Calculated properties

- braunite (Mn7SiO12): revPBE ΔEf -1.69 eV/atom [measured: formation enthalpy -4260 kJ/mol (braunite, 298.15 K)]
- cesium manganese bromide (P63/mmc): RPBE ΔEf -1.29 eV/atom
- lacunar spinel GaV4Se8 (F-43m): r2SCAN ΔEf -0.92 eV/atom
- β-germanium nitride: PBE ΔEf 0.00 eV/atom [measured: Ge3N4 (phase not stated): formation enthalpy -65.3 kJ/mol (298 K)]